Computed values

HISS gives Al$_3$As$_2$Sb (Imm2) a calculated band-gap energy of 1.95 eV.

DD-RSH-CAM predicts that Ba$_3$Sb$_2$ (P$\bar{3}$m1) has a calculated band-gap energy of 0.79 eV.

M08-HX gives InAl$_4$P$_4$Sb (R3m) (uniaxially strained by +3% along [11$\bar{2}$0], zero transverse strain) a calculated band-gap energy of 2.79 eV.

HSE06 predicts that Cs$_2$NaInBr$_6$ (Fm$\bar{3}$m) has a calculated band-gap energy of 3.11 eV.

rVV10 predicts that Bi3AsSe6 (R3m) (+1% biaxial strain in the (0001) plane) (remark: doubtful: the gap is so narrow that the bands may be crossed or inverted) has a calculated band-gap energy of 0.08 eV.

LDA gives Rb$_3$CdH$_5$ (I4/mcm) (under biaxial strain of +1.6% in the (001) plane) a calculated band-gap energy of 2.82 eV.

HSE06 predicts that Sc2AuAl3 (R-3m) has a calculated band-gap energy of 0.00 eV.

HSE06 predicts that SrCaMn$_4$Ge$_4$ (Cmmm) has a calculated band-gap energy of 0.00 eV.

r²SCAN predicts that Pb$_2$HfOS$_3$ (Immm) (lattice parameters set to Ba$_2$HfOS$_3$ values) has a calculated band-gap energy of 1.29 eV.

PBEsol gives WPt$_3$ (Pm$\bar{3}$m) (lattice parameters set to WNi$_3$ values) a calculated band-gap energy of 0.00 eV.

PBEsol predicts that macedonite (PbTiO$_3$) has a calculated band-gap energy of 1.69 eV.

r²SCAN gives Ti$_2$CN (P3m1) a calculated band-gap energy of 0.00 eV.

HSE06 predicts that NbMo4Si (Amm2) (+2% uniaxial strain along [001]) has a calculated band-gap energy of 0.00 eV.

r²SCAN gives SrCaMgN$_6$C$_6$O$_6$ (R3) a calculated band-gap energy of 4.78 eV.

HSE06 gives Ga$_3$Al$_3$N$_4$As$_2$ (P3m1) a calculated band-gap energy of 0.00 eV.

HSE06 predicts that LuPt$_2$Al$_3$ (P6/mmm) has a calculated band-gap energy of 0.00 eV.

HSE06 predicts that NaMoIn2F6 (Fm-3m) has a calculated band-gap energy of 2.59 eV.

HSE06 predicts that ordered Ge$_{0.75}$Sn$_{0.25}$O$_2$ (Pmmm) has a calculated band-gap energy of 3.13 eV.

PBEsol gives MnFePt$_2$ (I$\bar{4}$m2) a calculated band-gap energy of 0.00 eV.

MS-PBEl predicts that Mg₂Cd₄SeSTe₄ (#8) has a calculated band-gap energy of 1.17 eV.

HSE06 predicts that chalcopyrite BeGeP$_2$ has a calculated band-gap energy of 1.64 eV.

HISS gives RbSrRhF$_6$ (P312) a calculated band-gap energy of 5.85 eV.

HSE06 predicts that CsRbMg$_2$Sb$_2$ (P4mm) has a calculated band-gap energy of 1.49 eV.

r²SCAN predicts that ordered Cd$_{0.8}$Hg$_{0.2}$S (I$\bar{4}$m2) has a calculated band-gap energy of 1.11 eV.

HSE06 predicts that SrNiCu$_2$ (R$\bar{3}$m) has a calculated band-gap energy of 0.00 eV.

HSE06 predicts that HfTiN$_2$S (I4mm) (under biaxial strain of +1% in the (001) plane) has a calculated band-gap energy of 1.70 eV.

HSE06 gives NaBiHf2O6 (Imm2) (-1% uniaxial strain along [001]) a calculated band-gap energy of 4.23 eV.

HSEsol predicts that Y$_2$Ag$_4$Ga$_3$Si (Amm2) has a calculated band-gap energy of 0.00 eV.

HSE06 predicts that Ti4LiCu (Cmmm) has a calculated band-gap energy of 0.00 eV.

HSE06+D3 gives SiF$_4$ (I$\bar{4}$3m) (pressurized to 8 GPa) a calculated band-gap energy of 10.46 eV.

WC gives Pd$_2$Mg$_3$ (P$\bar{3}$m1) a calculated band-gap energy of 0.00 eV.

HSE03 gives CaNiPN (P4/nmm) a calculated band-gap energy of 0.00 eV.